At the r2SCAN meta-GGA level, a freestanding sheet of In$_{2}$Si$_{2}$P$_{3}$Br$_{3}$ (at the lattice parameters of Al$_{2}$Si$_{2}$P$_{3}$Br$_{3}$) (remark: doubtful) shows an ionization energy of 5.76 eV. At the TASK level, a sheet of InSiTe3 (+1.5% biaxial strain in its plane) shows an ionization energy of 5.62 eV. At the DFT-LDA level, a freestanding sheet of ordered GeSe$_{0.5}$Te$_{0.5}$ (in-plane ε$_{xx}$ = ε$_{yy}$ = -0.75%) (remark: doubtful) shows an ionization energy of 4.22 eV. At the r2SCAN meta-GGA level, a freestanding sheet of ordered PbSe$_{0.5}$Te$_{0.5}$ (at the lattice parameters of Sn$_{2}$SeTe) (remark: doubtful) shows an ionization energy of 4.36 eV. At the HSE06@PBE level, a 2D sheet of SSb4SeTe4 (uniaxial strain of -1% parallel to the shortest primitive vector) (remark: doubtful) shows an ionization energy of 5.06 eV. According to r2SCAN meta-GGA, a freestanding sheet of MoSeTe (remark: doubtful) has an ionization energy of 4.95 eV. At the DFT-LDA level, a freestanding sheet of CdF$_{2}$ shows an ionization energy of 9.02 eV. At the HSE06@PBE level, a freestanding sheet of BiSb$_{3}$SeTe$_{5}$ (in-plane uniaxial ε = +4%, ⊥ shortest lattice translation, other dimensions kept constant) (remark: doubtful) shows an ionization energy of 5.29 eV. According to r2SCAN meta-GGA, a freestanding sheet of PtO$_{2}$ has an ionization energy of 7.33 eV. At the DFT-LDA level, a freestanding sheet of SnS shows an ionization energy of 4.66 eV. At the r2SCAN meta-GGA level, a freestanding sheet of ordered W$_{0.5}$Mo$_{0.5}$O$_{3}$ (in-plane ε$_{xx}$ = ε$_{yy}$ = -1%) (remark: doubtful) shows an ionization energy of 9.11 eV. According to r2SCAN meta-GGA, a freestanding sheet of B$_{2}$NSb has an ionization energy of 4.70 eV.